Computed values

PBE+D3(BJ) run on SnTiS₄ in P3m1, Ta(Ti), substitution level 1/4 (remark: doubtful) finished: cell spin magnetic moment = 0.106 μ_B, largest single-site spin moment (m_max) = 0.020 μ_B
PBEsol+U run on strontium orthotitanate in Immm, V(O)⁰ (site 3 of 3), 35-atom simulation cell, -0.75% equibiaxial strain parallel to (100) finished: cell spin magnetic moment = 2 μ_B, largest single-site spin moment (m_max) = 0.432 μ_B
DFT-PBE run on B₂Te₅ in I4/m, As(Te) (4-fold site), substitution level 1/20 (remark: doubtful: the moment doesn't fit the electron count, so bands are partly filled on this k-mesh) finished: cell spin magnetic moment = 0.552 μ_B, largest single-site spin moment (m_max) = 0.198 μ_B
PBE+D3(BJ) run on lithium arsenide in P6/mmm, V(Li)⁰ (2-fold site), supercell size: 32 atoms (remark: doubtful: the moment doesn't fit the electron count, so bands are partly filled on this k-mesh) finished: cell spin magnetic moment = 0.647 μ_B, largest single-site spin moment (m_max) = 0.089 μ_B
DFT (LDA) run on 2H-tungsten diselenide, V(W)⁰, supercell size: 24 atoms (remark: doubtful: the moment doesn't fit the electron count, so bands are partly filled on this k-mesh) finished: cell spin magnetic moment = 0.569 μ_B, largest single-site spin moment (m_max) = 0.048 μ_B
DFT-PBE run on MoSSe, As(S) in a sheet, x_As = 25% (remark: doubtful) finished: cell spin magnetic moment = 0.002 μ_B, largest single-site spin moment (m_max) = 0.000 μ_B
DFT-PBE run on rhombohedral BiFeO3 in R3c, Mn substituting for Fe, 1 in 6 finished: cell spin magnetic moment = 1 μ_B, largest single-site spin moment (m_max) = 3.706 μ_B
revPBE run on GaInO₃ in R3̄, V(Ga)⁰, supercell size: 40 atoms finished: cell spin magnetic moment = 3 μ_B, largest single-site spin moment (m_max) = 0.480 μ_B
DFT-HSE06 run on Zn₂Mg₂S₃Se in Cm, Ga(Zn) (site 2 of 2), with 12.5% gallium and +1.6% equibiaxial strain parallel to (101̄0) in the ordered crystal's frame (remark: doubtful) finished: cell spin magnetic moment = 0.495 μ_B, largest single-site spin moment (m_max) = 0.165 μ_B
r2SCAN+rVV10 run on willemite-II silicon nitride, B(Si), substitution level 1/12 finished: cell spin magnetic moment = 1 μ_B, largest single-site spin moment (m_max) = 0.082 μ_B
DFT-PBE run on γ-nickel orthosilicate, In(Ni), substitution level 1/8 finished: cell spin magnetic moment = 13 μ_B, largest single-site spin moment (m_max) = 1.563 μ_B
DFT-PBEsol run on MoW₂S₃Se₃, P(S) (site 2 of 3) in a sheet, substitution level 1/9 (remark: doubtful: the moment doesn't fit the electron count, so bands are partly filled on this k-mesh) finished: cell spin magnetic moment = 0.556 μ_B, largest single-site spin moment (m_max) = 0.078 μ_B
DFT-PBEsol run on Ti₂LaKO₆ in P4/mmm, Cl(O) (site 3 of 3), x_Cl = 8.33% (remark: doubtful: the moment doesn't fit the electron count, so bands are partly filled on this k-mesh) finished: cell spin magnetic moment = 0.750 μ_B, largest single-site spin moment (m_max) = 0.167 μ_B
DFT (LDA) run on open-framework silicon (Si24), V(Si)⁰ (site 2 of 3), supercell size: 36 atoms (remark: doubtful: the moment doesn't fit the electron count, so bands are partly filled on this k-mesh) finished: cell spin magnetic moment = 0.764 μ_B, largest single-site spin moment (m_max) = 0.339 μ_B
DFT-PBE run on HfO2 in P42/nmc, Ta substituting for Hf, under +0.5% of biaxial strain in the (001) plane, 1 in 8 finished: cell spin magnetic moment = 1 μ_B, largest single-site spin moment (m_max) = 0.987 μ_B
DFT-PBEsol run on PZT 50/50 in P4mm, Bi(Pb) (site 2 of 2), substitution level 1/8 (remark: doubtful: the moment doesn't fit the electron count, so bands are partly filled on this k-mesh) finished: cell spin magnetic moment = 0.704 μ_B, largest single-site spin moment (m_max) = 0.108 μ_B
DFT-r2SCAN run on ordered Ge₀.₅Si₀.₅C in P4̄m2, Ga(Ge), substitution level 1/8 (remark: doubtful) finished: cell spin magnetic moment = 0.348 μ_B, largest single-site spin moment (m_max) = 0.024 μ_B
SCAN run on TiInAlMgN₄ in P3m1, V(Mg)⁰, supercell size: 32 atoms (remark: doubtful: the moment doesn't fit the electron count, so bands are partly filled on this k-mesh) finished: cell spin magnetic moment = 1.763 μ_B, largest single-site spin moment (m_max) = 0.357 μ_B
PBE0 run on AlScMgO₄ in R3m, Ti(Al), 1 in every 4, with +0.5% equibiaxial strain parallel to (0001) in the ordered crystal's frame (remark: doubtful) finished: cell spin magnetic moment = 1 μ_B
vdW-DF-C09 run on GaIn₃Se₂S₂ in P3m1, I(S) (site 1 of 2), x_I = 12.5% (remark: doubtful: the moment doesn't fit the electron count, so bands are partly filled on this k-mesh) finished: cell spin magnetic moment = 0.666 μ_B, largest single-site spin moment (m_max) = 0.090 μ_B
DFT (LDA) run on YSc2N3 in I4/mmm, C substituting for N (next to 5 Sc and 1 Y), 1 in 15 (remark: doubtful) finished: cell spin magnetic moment = 0.481 μ_B, largest single-site spin moment (m_max) = 0.138 μ_B
PBE+D3(BJ) run on WTiS2Te2 in P-6m2, neutral W-on-Ti antisite, 24-atom cell finished: cell spin magnetic moment = 2.247 μ_B, largest single-site spin moment (m_max) = 0.597 μ_B
DFT (LDA) run on ordered GeS₀.₅Se₀.₅, Ge(S)⁰ in a sheet, supercell size: 36 atoms (remark: doubtful: the moment doesn't fit the electron count, so bands are partly filled on this k-mesh) finished: cell spin magnetic moment = 1.435 μ_B, largest single-site spin moment (m_max) = 0.232 μ_B
WC run on Ge3SiO8 in Immm, neutral Ge vacancy (site 2 of 2), 36-atom cell (remark: doubtful: the moment doesn't fit the electron count, so bands are partly filled on this k-mesh) finished: cell spin magnetic moment = 3.793 μ_B, largest single-site spin moment (m_max) = 0.523 μ_B